Calculated properties

DFT (PBEsol) run on bare Ge(100), with buckled dimers (p(2×2)), band of the C-H stretch of CH3 bonded to N (the lower in wavenumber of 2 such; one mode per cell) at the reacting site after the step Hf(NEtMe)4 → Hf(NEtMe)3* + NEtMe*, 1.3 nm² cell (remark: another conformer than in r2SCAN+rVV10; the product may have lower forms) finished: wave number (harmonic) = 2920 cm⁻¹
LAK with a full core hole on r2SCAN geometries run on amorphous phase of In-Ga-Zn-O with 4:1:1 cation stoichiometry, O atom (neighbours Zn at 1.97 Å (which has 5 O), Ga at 1.97 Å (4 O), In at 2.19 Å (3 O), In at 2.22 Å (6 O); 3.6 Å from the defect) at an O vacancy (charge 0; the missing O was bonded to 3 In; nearest metals In at 1.5 Å, In at 2.3 Å, In at 2.8 Å, In at 3.8 Å and In at 3.9 Å) (remark: such values missed their lab check; a learned potential made the glass; includes a lasting rearrangement of the glass) finished: oxygen K-edge absorption threshold shift ΔE relative to the same atom in the absence of the defect = 0.54 eV, shift of the intensity-weighted mean energy of the O K-edge absorption vs. the same atom with the defect absent = 0.17 eV